Computed values

Crystal	Symmetry	Theory	Net moment [μB per atom]
Li<sub>3</sub>Sr<sub>3</sub>SbP<sub>2</sub>	P-62m	PBE	0.0